Simulation summary

| formula | space group | case | functional | result |
|---|---|---|---|---|
| Ag2Al2Te3S | C2, No. 5 | (101)-oriented surface | r²SCAN+rVV10 | surface energy σ 0.5 J m-2 |
| ThAu2P2 | P-3m1, No. 164 | - | r²SCAN | atomic volume 21 Å^3/atom |
| ZnAu2SiS4 | I-4, No. 82 | - | r²SCAN | ρ 6.27 g cm⁻³; decomposition energy (negative if stable) 151 meV per atom; cohesive energy Ec 3.50 eV/atom |
| CoAlB4 | Pbam | - | r²SCAN | modulus of rigidity (G) 92 GPa; E 241 GPa |
| Ba2SiTe4 | P21/m, No. 11 | - | r²SCAN | formation energy -1.3 eV/atom |
| (H3O)Fe2O(AsF5)(AsF6)3F2 | P21/m, No. 11 | - | r²SCAN+U+rVV10 | total magnetic moment per atom 0.0 Bohr magnetons per atom |
| SrAu4S3 | P21/m, No. 11 | - | r²SCAN | ρ 8.54 g cm⁻³; decomposition energy (negative if stable) 38 meV per atom; cohesive energy Ec 3.71 eV/atom; DOS at the Fermi level 0.01 per eV per atom |
| CaBiFeO4 | I4mm | - | r²SCAN+U | theoretical bandgap 1.9 eV |
| Sr8YV3O16 | P4/m, No. 83 | - | r²SCAN+U | modulus of rigidity (G) 65 GPa; E 166 GPa |
| Cd2TaN3 | Cmc21, No. 36 | - | r²SCANh | atomic volume 15 Å^3/atom |
| LiB2C5N | Pnma | - | HSE06 | theoretical bandgap 1.0 eV |
| Yb3Mg2Si3 | Cmcm | - | r²SCAN | atomic volume 22 Å^3/atom |